Calculated properties

La5NO2Se2S2 in C2/m
functional: r2SCAN meta-GGA
mass density: 5.806 g/cm³
mean NN distance: 2.595 angstrom
cell parameter a: 16.14 angstrom
unit-cell parameter b: 4.128 angstrom
c-axis length: 16.84 angstrom
lattice parameter β (conventional cell): 101.1 deg

Co3PtCu3 in R3m
functional: AM05
remark: doubtful: it includes the strain energy of another functional's geometry
enthalpy of formation: 0.16 eV atom⁻¹

tetragonal NpAsS(100) slab in P4/nmm, No. 129, 5.7 Å film
functional: PBEsol+SOC
remark: doubtful: differences from other cells or methods may come from unequal k-meshes, smearings or other settings
net spin moment: 1.01 μB/atom

RhCu5 in C2/m
functional: DFT (PBEsol)
DOS near EF (about ±0.2 eV): 0.518 states/eV per atom
arithmetic mean of the Voigt and Reuss shear moduli: 59.13 GPa
Young's modulus (Voigt–Reuss–Hill average): 160.3 GPa
polycrystalline Poisson's ratio ν (Hill average): 0.356
polycrystalline longitudinal elastic wave velocity vl: 5.170 km/s
transverse acoustic velocity vT in polycrystalline form: 2.446 km/s

tetragonal BaO (barium monoxide) in P42/mnm, No. 136, La_Ba defect, 1 in 16
functional: HSE06 hybrid DFT
remark: doubtful: it includes the strain energy of another functional's geometry
energy of substitution: -1.24 eV

rhombohedral Ba2RuAlO6 in R-3m, No. 166, V_Al⁰ defect (site 1 of 2), 40-atom cell
functional: r2SCAN meta-GGA
remark: not the ground state
total spin moment per cell: 9 Bohr magnetons
highest spin magnetic moment among all atomic sites: 1.683 Bohr magnetons

MoVSe2Te2 in P-6m2
functional: r2SCAN+D3(BJ)
DOS near EF (about ±0.4 eV): 0.405 states/eV per atom
near-EF spin polarization: 20.93 %
highest spin magnetic moment among all atomic sites: 1.268 Bohr magnetons

rhombohedral MgFe6Ge4(0001) slab in R-3m, No. 166, 13.0 Å film
functional: r2SCAN meta-GGA
mean NN distance: 2.532 angstrom
geometric slab thickness excluding atomic radii: 12.22 angstrom
shortest nearest-neighbor distance: 2.482 angstrom

orthorhombic InGaSb2 in Pmc21, No. 26
functional: DFT (PBEsol)
arithmetic mean of the Voigt and Reuss shear moduli: 23.44 GPa
Young's modulus (Voigt–Reuss–Hill average): 60.16 GPa
polycrystalline Poisson's ratio ν (Hill average): 0.283
hardness (Vickers, empirical estimate): 3.540 GPa
polycrystalline longitudinal elastic wave velocity vl: 3.705 km/s
transverse acoustic velocity vT in polycrystalline form: 2.038 km/s

monoclinic Ba3SrCu2As2O2 in Pm, No. 6
functional: MACE-MPA-0 (machine-learned potential)
enthalpy of formation: -1.44 eV atom⁻¹

Au5Sn4 in I4/m, (001) surface, 4.1 Å film
functional: HSE06 hybrid DFT
WF: 4.28 eV

tetragonal Sc5SiTe4 in I4/m, No. 87
functional: r2SCAN+D3(BJ)-ATM
DOS near EF (about ±0.2 eV): 0.593 states/eV per atom

trigonal ZrHf2S6 in P-31m, No. 162
functional: SevenNet-0+D3(BJ) (machine-learned potential)
arithmetic mean of the Voigt and Reuss shear moduli: 24.28 GPa
Young's modulus (Voigt–Reuss–Hill average): 61.62 GPa
C11: 130.6 GPa
C12: 40.67 GPa
C13: 18.49 GPa
C33: 45.33 GPa

monoclinic CsTiTeSe in Cc, No. 9
functional: r2SCAN+rVV10
remark: doubtful
harmonic mean of the directional hole effective masses: 3.900 m0

monoclinic LaCoBC in Cc, No. 9
functional: SCAN
remark: doubtful: it includes the strain energy of another functional's geometry
enthalpy of formation: -0.30 eV atom⁻¹

rhombohedral Ba2LaTaO6 in R-3, No. 148, La_Ba⁰ defect, 30-atom cell
functional: DFT (PBEsol)
remark: doubtful
total spin moment per cell: 0.292 Bohr magnetons
highest spin magnetic moment among all atomic sites: 0.064 Bohr magnetons

Au2Ag in Cmcm, (100) surface, 8.2 Å film
functional: r2SCAN+D3(BJ)
specific surface energy: 1.44 J/m^2

rhombohedral RbICl6 in R-3m, No. 166
functional: DFT (PBEsol)
volume per atom: 30.3 Å^3/atom

monoclinic MgZn5S5Se in Cm, No. 8, V_S⁰ defect (site 4 of 5), 36-atom cell
functional: r2SCAN meta-GGA
theoretical widest gap in the density of states around EF: 2.415 eV
theoretical HOMO-LUMO gap: 2.415 eV

trigonal Fe2Co3Ge in P-3m1, No. 164, Cr_Fe defect (site 2 of 3), 1 in 12
functional: r2SCAN meta-GGA
DOS near EF (about ±0.4 eV): 0.267 states/eV per atom
near-EF spin polarization: 31.63 %
total spin moment per cell: 63.93 Bohr magnetons
highest spin magnetic moment among all atomic sites: 3.165 Bohr magnetons

rhombohedral ZnSn2Bi(11-20) slab in R3m, No. 160, 8.7 Å film
functional: DFT-LDA
remark: doubtful
DOS near EF (about ±0.2 eV): 0.438 states/eV per atom

monoclinic Nb3Ni5Sb5 in C2, No. 5, Mo_Nb defect (site 1 of 2), 1 in 6
functional: HSE06 hybrid DFT
energy of substitution: 1.81 eV

In2GeSiO7 in Cm, Sn substituting for In, 1 in 6
functional: SevenNet-0 (machine-learned potential)
energy of substitution: 0.41 eV

Pb4AtI7 in Cm
functional: rVV10
average electron effective mass: 0.29 m0